{"compound": "trigonal HfSi3O8", "space_group": "P3m1, no. 156", "method": "DFT-PBEsol", "enthalpy of formation [eV per atom]": -2.9}
{"compound": "ZnCdIn4Se8", "space_group": "C2", "system": "+1% uniaxial strain along [001]", "method": "DFT-r2SCAN", "unit-cell edge length a [angstrom]": 8.254, "cell length b [angstrom]": 11.61, "c-axis length [angstrom]": 8.339, "crystallographic density D_x [g/cm3]": 5.271, "average nearest-neighbour interatomic distance [angstrom]": 2.565, "d_min(Se–first shell) [angstrom]": 2.489}